Simulation summary

HISS gives an O atom in an interstitial position near the boundary between monoclinic HfO2(001) and amorphous SiO2 (5.1 Å into the monoclinic HfO2 from interface 2, bonded to 3 Hf + 1 O at charge +2, bonded to 3 Hf at charge -2) (remark: one site in one model; the defect moves or rebonds away from this site; the same calculation in HSE06 missed its lab check) a CTL (0/-2) relative to the m-HfO2 VBM of 2.38 eV.